Calculations on orthorhombic RbV₂F₆ (Imma, #74) with r2SCAN+U yield a largest atomic moment of 2.02 μB, a magnetisation of 0.41 T, a size of the spin polarisation at Fermi level of 100 % and a lead of parallel spins over the best other order of 15 meV per magnetic atom. With DFT (r2SCAN), we obtain for tetragonal Ca₂PtN₂ (I4/mmm, #139) a largest atomic moment of 0.51 μB and a magnetisation of 0.00 T. Experimentally, Mn3B4 (Immm) has an ordered moment of 2.92 μB (orthorhombic, for Mn, 4.2 K, Mn I site). Calculations on Mn3B4 (Immm) with DFT (r2SCAN) yield a largest atomic moment of 2.45 μB, a magnetisation of 1.44 T, a size of the spin polarisation at Fermi level of 14 % and a lead of parallel spins over the best other order of 34 meV per magnetic atom. Calculations on monoclinic LiCaNiF₆ (C2/c, #15) with r2SCAN+U (remark: the magnetic order is undecided) yield a largest atomic moment of 0.91 μB, a magnetisation of 0.11 T and a lead of parallel spins over the best other order of 0.0 meV per magnetic atom.